With HSE06, we obtain for the N_As defect in In4AsP3 [P-43m, #215] (1/4 substitution) a calculated maximum bandgap in the neighbourhood of the Fermi energy of 0.838 eV and a calculated E_LUMO − E_HOMO of 0.838 eV.